Simulation summary

- free-standing (101) slab of polar orthorhombic (Pca21) Hf0.5Zr0.5O2 with 8 cation layers, P_s along c, interleaved Hf and Zr atomic layers, double-sided HCl adsorption, 1 per side per 37 Å² cell: PBEsol on r2SCAN+rVV10 geometries (remark: not checked against measurements; it may have no barrier to the lower form; sensitive to the arrangement of H; only metastable) vacuum level difference between the polar faces (positive minus negative) -1.75 eV
- free-standing (101) slab of polar orthorhombic (Pca21) HfO2 with 8 cation layers, polarization axis c, -1.5% applied biaxial strain, adsorbate-free: HSE06 on r2SCAN+rVV10 geometries (remark: not checked against measurements; it may have no barrier to the lower form; only metastable) vacuum level difference between the polar faces (positive minus negative) -3.02 eV
- free-standing (101) slab of polar orthorhombic (Pca21) ZrO2 with 8 cation layers, bulk P along [001], HF surface density of 1 per 37 Å² on each of the two faces: r2SCAN+rVV10 (remark: not checked against measurements; it may have no barrier to the lower form; sensitive to the arrangement of H; only metastable) vacuum level difference between the polar faces (positive minus negative) -1.95 eV
- free-standing wz-AlN(0001) (bulk space group P6_3mc, thickness of 6 cation layers), 2×2 cell, with 1 × (Cl⁻ added on the positive face and H⁺ added on the negative face) per 33 Å² cell, faces named by its polarization as cut: r2SCAN on r2SCAN+rVV10 geometries (remark: not checked against measurements; the film left that phase as it relaxed, and what it became depends on the search; sensitive to the arrangement of H) vacuum level difference between the polar faces (positive minus negative) 4.02 eV